Computed values

Crystal  Symmetry  Case  Functional  Remark  Result
AgAlTe2  I-42d  substitutional vanadium impurity at the silver site, 1 in 8  GGA-PBEsol  -  net spin moment of the cell 3.998 μB; largest spin moment on one atom 2.862 μB
Mn2CoO6  -  substitutional iron impurity at the manganese site (Fe_Mn) in a sheet, 16.7% Fe  HSE  not the ground state  net spin moment of the cell 19.99 μB; largest spin moment on one atom 3.033 μB
SnGe6Si  Cm  neutral germanium vacancy (V_Ge) (site 1 of 12), 32-atom cell, from the pure elements  optB88-vdW  doubtful: it includes the strain energy of another functional's geometry  formation energy 1.27 eV
NiAu2Zn  -  slab cut parallel to the (110) plane, about 8 Å thick, with Cu for the outermost Au  r²SCAN  -  theoretical band gap 0.00 eV
Sc5C  R-3m  (11-20) surface, 6.5 Å film  HSE  -  theoretical band gap 0.00 eV
Zr4Ti2Ge3  Amm2  -  r²SCAN  -  mean distance from Ti to its 11 nearest neighbours 3.040 Å
Ni2CuAl  R-3m  Si substituting for Al, 12.5% Si  GGA-PBEsol  -  density of states within about 0.4 eV of the Fermi level 1.061 states/eV per atom
LaPt2SnP  Cmme  substitutional arsenic impurity at the phosphorus site (As_P), 1 in 6  r2SCAN+D3(BJ)-ATM  doubtful: the average over energy may be far from the value at the Fermi level itself, and can even change the other way  density of states within about 0.4 eV of the Fermi level 0.449 states/eV per atom
Sn5S6Se4  P3m1  neutral antisite sulfur on the selenium sublattice (S_Se) (site 2 of 4), 45-atom cell  r2SCAN+D3(BJ)  -  mean outward shift of the defect site's first shell of neighbours -0.036 Å; largest shift of a host atom 0.038 Å
BaScCuSe3  P21/m  (010) surface, 6.0 Å film  HSE  -  theoretical smallest direct gap 1.841 eV
BeZn3SeTe3  Cm  -  r²SCAN  -  volume 25.6 Å³ per atom
Ta3W2Mo  P4/mmm  (110) surface, 6.8 Å film  GGA-PBEsol  -  work function 4.82 eV
In2PSb  P-3m1  (10-10) surface plane, 3.4 Å film  HSE  doubtful: it includes the strain energy of another functional's geometry  surface energy 0.43 J/m²
TaIrSi  Pnma  -  SCAN+rVV10  -  density of states within about 0.4 eV of the Fermi level 0.270 states/eV per atom
GaAl3P2As2  P3m1  (11-20) surface plane, 5.9 Å film  LDA  -  theoretical smallest direct gap 1.095 eV
Zn15In  P-6m2  substitutional gold impurity at the zinc site (Au_Zn) (site 3 of 5), 1 in 45  r2SCAN+SOC  doubtful: it includes the strain energy of another functional's geometry  substitution energy -0.65 eV